First-principles data

With r²SCAN molecular dynamics, we obtain for the O primary knock-on atom (PKA) in IGZO (layered structure with Ga/Zn ordering, lattice parameters b < a < c, bonded to 1 Ga and 3 In, 182-atom cell, 0 K, knock-on direction roughly 3° off [100], 62° away from the nearest bond direction, path passing 0.9 Å from the In atom 3.9 Å ahead, one trajectory after a 14.3 eV recoil) (remark: may be off, as a trajectory didn't conserve energy well) a distance of the struck atom from its site (at 313.16 fs) of 3.61 Å.